With rev-vdW-DF2, we obtain for a sheet of InGaS2 [P63mc] (1 layer) a cleavage energy of 0.3 J/m2.
Calculations on a sheet of BiSbS3 [C2/m] (2 layers) with vdW-DF2 yield a cleavage energy of 0.2 J/m2.
Calculations on a freestanding sheet of monoclinic B1 Ga1 N1 P1 [C2/m] (2L) with SevenNet-l3i5+D3(BJ) (machine-learned potential) yield a cleavage energy of 0.8 J/m2.
With HSE06+D3, we obtain for a sheet of YBiO2I2 [P4mm] (1 layer) a cleavage energy of 0.2 J/m2.
Calculations on a freestanding sheet of rhombohedral Ge1 O3 Sn1 [R3̄] (1-layer) with r2SCAN+rVV10 yield a cleavage energy of 0.3 J/m2.
With r2SCAN+D3(BJ)-ATM, we obtain for a freestanding sheet of trigonal Ge1 In1 S3 [P3̄1m] (2L) a cleavage energy of 0.2 J/m2.
With HSE06+D3, we obtain for a freestanding sheet of monoclinic ordered Hf₀.₅Zr₀.₂₅Ti₀.₂₅Se₂ [P2] (1-layer) a cleavage energy of 0.3 J/m2.
Calculations on a sheet of Hf3Ta2Se10 [C2/m] (2 layers) with r2SCAN+D3(BJ) yield a cleavage energy of 0.4 J/m2.
Calculations on a freestanding sheet of tetragonal Hf1 Se1 Ta1 [P4/nmm] (1-layer) with r2SCAN+D3(BJ) yield a cleavage energy of 0.7 J/m2.
With rev-vdW-DF2, we obtain for a sheet of CaBi2O4 [R-3m] (2 layers) a cleavage energy of 0.2 J/m2.
Calculations on a freestanding sheet of orthorhombic ordered TlOCl₀.₅Br₀.₅ [Pmm2] (1-layer) with SevenNet-0+D3(BJ) (machine-learned potential) yield a cleavage energy of 0.2 J/m2.
Calculations on a freestanding sheet of trigonal In1 Sb1 Se3 [P3m1] (1-layer) with PET-MAD-S 1.6+D3(BJ) (machine-learned potential) yield a cleavage energy of 0.4 J/m2.
With PET-OMat-S+D3(BJ) (machine-learned potential), we obtain for a sheet of MoSSe [Pmma] (2 layers) a cleavage energy of 0.5 J/m2.
With HSE06+D3, we obtain for a sheet of Ca2SCl2 [R-3m] (2 layers) a cleavage energy of 0.2 J/m2.
Calculations on a sheet of SnTeS4 [P2/m] (2 layers) with r2SCAN+D3(BJ) yield a cleavage energy of 0.3 J/m2.
Calculations on a sheet of SnO2 [P-3m1] (3 layers) with PBEsol+D3 yield a cleavage energy of 0.3 J/m2.
With PET-MAD-S 1.6+D3(BJ) (machine-learned potential), we obtain for a freestanding sheet of trigonal Cl1 Sb1 Se1 [P3m1] (1-layer) a cleavage energy of 0.3 J/m2.
With HSE06+D3, we obtain for a freestanding sheet of triclinic ordered SnS₁.₅Se₀.₅ [P1̄] (2L) a cleavage energy of 0.2 J/m2.
Calculations on a freestanding sheet of monoclinic Hf1 Se3 [P2₁/m] (2L) with rVV10 yield a cleavage energy of 0.4 J/m2.
With PET-OMat-S+D3(BJ) (machine-learned potential), we obtain for a freestanding sheet of orthorhombic Ga1 In1 Se3 [Cmc2₁] (2L) a cleavage energy of 0.3 J/m2.
With rVV10, we obtain for a freestanding sheet of monoclinic O4 Pt1 Sn1 [C2/m] (1-layer) a cleavage energy of 0.5 J/m2.
With rVV10, we obtain for a sheet of NbW2S3Te3 [Cm] (3 layers) a cleavage energy of 0.5 J/m2.
With r2SCAN+D3(BJ), we obtain for a freestanding sheet of orthorhombic H1 Rh1 S2 [Pmn2₁] (1-layer) a cleavage energy of 0.4 J/m2.
Calculations on a freestanding sheet of monoclinic Mo3 S10 Ta2 [Cm] (1-layer) with rVV10 yield a cleavage energy of 0.5 J/m2.